DFT results

HSEsol gives Bi6Se2S4Te3 in Cm (remark: doubtful: it includes the strain energy of another functional's geometry) a Bi₂Se₂Te–Bi₂S₂Te mixing energy (R3m endmembers as reference) of 3.914 meV/atom.